## dissociative electron attachment to gas-phase SeO$_2$(OH) forming OH⁻ and SeO$_2$
PBE0-D3(BJ)//ωB97X-D3(BJ) results
remark: not checked against measurements
E$_{th}$ (thermochemical, 0 K): -0.40 eV

## gas-phase dissociative electron attachment e⁻ + MoCl(PMe3) → Mo(PMe3)⁻ + Cl
r2SCAN-D4//ωB97X-D3(BJ) results
remark: not checked against measurements
E$_{th}$ (thermochemical, 0 K): 4.97 eV